{"formula": "(2×2)-O/Ru(0001) (0.25 ML, hcp hollow)", "case": "surface Ru atom (bonded to O and 9 Ru, and to Ga of the adsorbate; 1.1 Å below the adsorbate-free surface's top heavy atom; one of 2 alike) beside reacted GaCl3 (split into ClGa (on Ru) and 2 × Cl (on Ru)), coverage 0.99 per nm²", "xc": "r2SCAN on r2SCAN+rVV10 geometries", "remark": "other products may be lower", "Bader charge on Ru in the ground state [e]": 0.17, "Ru Bader charge (core-hole state, incl. hole charge) [e]": -0.14}